Simulation summary

[r²SCAN] Al2SrB2Se7 (space group R32): effective mass of electrons = 0.79 m₀
[PBEsol] CsHgSe (space group Cmcm): minimum optical phonon frequency ω_min at the Γ point (imaginary modes negative) = -107.3 cm^-1
[PBE] Mg2GeZnO4 (space group P4mm): calculated min. direct gap = 1.724 eV
[PBE] beta-nickel monoaluminide, in the RuAl lattice: magnetic moment per atom = 0.00 μB/atom
[revPBE] In3GaAl2N6 (space group Cm), -3% uniaxial strain along [100], other dimensions held: calculated min. direct gap = 0.788 eV
[HSEsol] ZrHfSeS3O2, two-dimensional crystal, strained -1% along both in-plane axes: calculated min. direct gap = 2.164 eV
[LDA] Bi2InScO6 (space group R3), under +2.25% shear between [0001] and [11-20]: directionally averaged hole effective mass (harmonic mean) = 3.412 m₀
[PBE] ReCsS4 (space group I4_1/amd): average volume per atom = 36.5 Å3/atom